Compound, Symmetry, Case, Theory, Remark, Result
wurtzite AlN, P6_3mc, "Al-site B adjacent to a N self-interstitial, charge +2, spin 1/2, about Cs symmetry, nucleus: N with 1 B at 1.47 Å and 3 Al at 1.91 to 2.05 Å, 2.38 Å from the atom with the most spin, mean of 2 alike", r2SCAN on HSE06 geometries, -, ¹⁴N nuclear quadrupole coupling constant -1.47 MHz; site spin magnetisation (Voronoi-cell integration) 0.032 electrons
monoclinic HfO2, P2_1/c, "Hf-site Ca adjacent to O-site S, charge -1, spin 1/2, on the O site with 3 Hf at a mean 2.08 Å, about C1 symmetry, nucleus: Hf with 7 O at 2.05 to 2.25 Å and 1 S at 2.75 Å, 2.75 Å from the atom with the most spin", r2SCAN on HSE06 geometries, this charge is never the stable one; the isotropic part lacks core polarization, isotropic component of the ¹⁷⁷Hf hyperfine tensor -11.0 MHz; axial part (A∥ − A_iso)/2 of the ¹⁷⁷Hf hyperfine tensor 0.30 MHz
α-Al2O3, -, "Al-site Y adjacent to Al-site Zn, q = -1", r2SCAN, such values missed their lab check, "initial-state ΔEB(O 1s), defective minus perfect crystal, for a single atom 1.5 Å from the defect centre (lower signed value of 2 site types there) -1.23 eV; initial-state O 1s core-level shift (CLS, binding-energy scale) from pristine bulk for one atom in the shell 1.5 Å from the defect center, higher in value of the shell's 2 site classes -0.91 eV; initial-state O 1s core-level shift ΔEB with respect to the perfect crystal for the atom at 2.3 Å from the defect centre -0.73 eV; initial-state O 1s core-level shift ΔEB with respect to the perfect crystal for the atom at 2.4 Å from the defect centre -0.63 eV; initial-state O 1s core-level shift ΔEB with respect to the perfect crystal for the atom at 2.6 Å from the defect centre -0.65 eV; initial-state O 1s core-level shift ΔEB with respect to the perfect crystal for the atom at 2.8 Å from the defect centre -0.64 eV"
reaction Ir(EtCp)(cod)* + O* → Ir(EtCp)* + cyclo[CH(O)CH2CH2CHCHCH2CH2CH]* on Ir(211) precovered with 7.7 O per nm², -, "1.82 nm² cell, cod: 1,5-cyclooctadiene", RPBE//rev-vdW-DF2, "the path may rise further; only an estimate, as no saddle converged; further bonds break past the saddle", activation energy Ea (reference: reactants adsorbed separately) 2.70 eV
CoSi, P213, "S trapped at a vacancy of Si, S next to 7 Co and 6 Si, including the vacancy's formation, S taken from S2 gas, removed Si referred to the pure element", r2SCAN+rVV10 on rescaled r2SCAN geometries, not checked against measurements, dissolution energy neglecting zero-point vibrations 1.56 eV; solution energy E_sol with r²SCAN ZPE 1.59 eV
h-BN, P6_3/mmc, "B-site Mg adjacent to B-site Si, at the measured lattice, charge 0, atom: N with 1 B at 1.39 Å, 1 Si at 1.61 Å and 1 Mg at 1.97 Å, 1.6 Å from the defect", PBEsol ΔSCF on r2SCAN geometries, such values missed their lab check, N 1s core-electron binding energy shift (ΔCEBE) relative to the pristine lattice -1.92 eV
post-reaction complex of the gas-phase protolysis YCl3 + HI → YCl2I + HCl, -, multiplicity: singlet, ωB97X-D3(BJ), -, hydrogen–chlorine distance for the bond that the reaction forms 1.32 Å; H-Cl Mayer bond order (bond formed by the reaction) 0.84
a single Pt adatom on Ru(0001) under 1.5% of biaxial compression, -, -, RPBE, not checked against measurements, adatom migration barrier for hopping in the most favorable direction 0.205 eV
SiH4 adsorbed on Si-terminated PtSi(011) (axes b < a < c) precovered with 15.8 Si per nm², -, 1.58 nm² cell, rev-vdW-DF2, the search may have missed a lower arrangement of the layer, maximum Si-H bond length within the adsorbate 1.50 Å
diamond cubic Si, -, "substitutional Zn atom adjacent to an interstitial Co atom, total magnetization (μB): 0 for q = +1, 1 for q = 0", HSE06, may be a broken-symmetry spin state; the spin is unsure; such values missed their lab check, "structural relaxation energy of the q = +1 state from the atomic positions of the q = 0 state 0.10 eV; Huang–Rhys factor S for relaxation in charge state +1 from the geometry of charge state 0 5.0; 1D effective phonon energy ħΩ, charge +1, +1/0 CCD 20 meV; structural relaxation energy of the q = 0 state from the atomic positions of the q = +1 state 0.12 eV; Huang–Rhys factor S for relaxation in charge state 0 from the geometry of charge state +1 5.3; 1D effective phonon energy ħΩ, charge 0, +1/0 CCD 22 meV"
reactant complex of the gas-phase abstraction Ir(EtCp)(CO)2 + NH2 → Ir(cyclo[C(CHCH3)CHCHCHCH])(CO)2 + NH3, -, spin-1/2 state, PBE0-D3(BJ)//ωB97X-D3(BJ), not checked against measurements, enthalpy at 298 K with respect to the infinitely separated reactants -17.5 kJ/mol
HfSiO4, I4_1/amd, "Hf-site Co, q = -2, S = 3/2, approximate Cs symmetry", PBEsol on HSE06 geometries, -, net unpaired spin on all cobalt atoms combined 2.68 electrons; net unpaired spin on all hafnium atoms combined 0.01 electrons; net unpaired spin on all oxygen atoms combined 0.30 electrons; net unpaired spin on all silicon atoms combined 0.02 electrons
Si on Hf's site near the interface of HfO2/SiO2 on Si(001), -, "4.5 Å into the amorphous HfO2 from interface 3, the second interface of SiO2 with HfO2, at a site bonded to 7 O, Fermi level at the VBM of Si, against Si and hcp Hf", r2SCAN, one site in one model; includes a wider rearrangement of the stack; not converged with the cell's size; not checked against measurements, formation energy for a defect charge of 0 3.76 eV
reaction Cu(cyclo[CH2CH2CHCHCH2CHCHCH])(hfac)* → Cu(hfac)* + cyclo[CH2CH2CHCHCH2CHCHCH]* on Al/Cu-terminated η2-CuAl(001) (axes b < c < a), -, hfac: hexafluoroacetylacetonate, rev-vdW-DF2, "this method missed its lab check; close to its periodic image, so may depend on the cell's size; no saddle, and the path may rise further", energy of the highest point on the proposed path relative to the adsorbed reactant 0.21 eV
amorphous indium-zinc oxide (2:1 In:Zn), -, "In atom (bonded to 6 O at 2.12 to 2.26 Å), defect-free, melt-quenched sample 3", r2SCAN, "such values missed their lab check, which had only other elements; a learned potential made the glass", ¹¹⁵In quadrupolar coupling constant C_Q -53 MHz; quadrupole asymmetry parameter η 0.17
low-density amorphous InGaZnO4 (5.24 g/cm³), -, "O atom (bonded to 3 In and 1 Ga; to 3 In without the defect; 2.98 Å from the defect) at an O vacancy holding one H (charge -1; as H on metal; the missing O was bonded to 2 In and 1 Zn; nearest metals In at 1.5 Å, In at 1.8 Å, Zn at 2.1 Å, Ga at 3.3 Å and Zn at 3.5 Å)", HSE06 on r2SCAN geometries, "such values missed their lab check; a learned potential made the glass; it may ionize in a larger cell; metals trap two of the electrons, and in HSE06 such forms are almost never as stable as charge +1", C_Q (e²qQ/h) of ¹⁷O 1.87 MHz
β-Si3N4(0001) with 6.0 NH2/nm² and 6.0 NH/nm², -, "band of the wag of NH2 bonded to Hf and Si (the 3rd highest in wavenumber of 3 such; one mode per cell) at the reacting site before the step N-H* + N-HfCl3* → (N)2HfCl2* + HCl (earlier: HfCl4 binds at N-H and loses Cl as HCl), in-plane cell area of 1.5 nm²", rev-vdW-DF2, "not checked against measurements; less sure, as it couples to atoms that were held", "integrated IR absorption intensity per cell, polarised along the surface normal 12 km/mol"
H loss from SiH3CH3* to give SiH2CH3* and H* on the Si-terminated (111) facet of CoSi2 already carrying 5.4 Co adatoms per nm², -, in-plane cell area 1.12 nm², rev-vdW-DF2, this method missed its lab check on clean surfaces' barriers; an adsorbed state may be short-lived; it may split as it lands; the saddle has no imaginary mode on a rigid slab, activation energy from the adsorbed reactant 0.00 eV
interstitial H in amorphous In-Hf oxide (In:Hf = 5:1), -, "155-atom sample no. 3, Fermi level at the conduction band minimum, against ½H2", HSE06 (relaxed in HSE06), a learned potential made the glass; not checked against measurements; includes a lasting rearrangement of the glass, formation energy E_f at the most favorable site for OH with two neighboring trapped electrons at charge -1 0.38 eV
amorphous Al2O3 on an amorphous InGa3Zn2O8 substrate, -, O atom (bonded to 3 Al at 1.80 to 1.89 Å; 4.8 Å into the amorphous Al2O3 from the interface) in a stack, PBEsol ΔSCF on HSE06 geometries, atoms' shifts narrowly missed their lab check; one small model of the interface, "O 1s chemical shift from the average binding energy in the bulk-like region of the amorphous Al2O3 -0.54 eV; ΔEB(O 1s, initial state) relative to the amorphous Al2O3 interior mean -0.47 eV; screening contribution to the O 1s binding energy shift relative to the average in the amorphous Al2O3 interior -0.07 eV"
substitutional Mo on the Al site near the interface of amorphous Al2O3 on monolayer MoS2, -, "2.0 Å into the amorphous Al2O3 from interface 1, at a site bonded to 4 O, Fermi level at the VBM of monolayer MoS2, against bcc Mo and fcc Al", r2SCAN+rVV10, one site in one model; includes a wider rearrangement of the stack; the defect moves or rebonds away from this site; not checked against measurements, formation energy for a defect charge of +2 1.06 eV
Ca-doped monoclinic HfO2 (P21/c) with Ca on 6.25% of cation sites and charge-compensating vacancies on 3.12% of O sites, -, "lattice-matched to the polar phase's (001) plane under -2% biaxial strain, own minimum-energy orientation, cation disorder from a single Hf30Ca2O62 SQS", r2SCAN, not checked against measurements, long-axis lattice parameter of the pseudocubic cell 5.390 Å
rutile SnO2, -, "O-site S, charge-neutral", r2SCAN, -, smallest eigenvalue of the on-site force-constant matrix of S 4.0 eV/Å²; middle eigenvalue of the on-site force-constant matrix of S 18.3 eV/Å²; S self-force constant along the stiffest principal axis 32.2 eV/Å²
sinoite (Si2N2O), -, "Si-site B adjacent to a N-on-O antisite, charge +1, spin 1/2, about C1 symmetry, nucleus: N with 1 N at 1.53 Å and 3 Si at 1.77 to 1.83 Å, 1.53 Å from the atom with the most spin", PBEsol on HSE06 geometries, -, isotropic hyperfine parameter A_iso of ¹⁴N -2.37 MHz; nitrogen-14 anisotropic hyperfine parameter (A∥ − a)/2 4.07 MHz; ¹⁴N nuclear quadrupole coupling constant 3.36 MHz; site spin magnetisation (Voronoi-cell integration) 0.059 electrons